Computed values

Task: estimate the HISS result for an O vacancy near the interface of amorphous SiO2 on amorphous InGaZnO4 (5.6 Å into the amorphous SiO2 from interface 2) (remark: one site in one model; one charge is only metastable; the same calculation in HSE06 missed its lab check).
Answer: +2/+1 trap level above the valence band edge of amorphous InGaZnO4 4.75 eV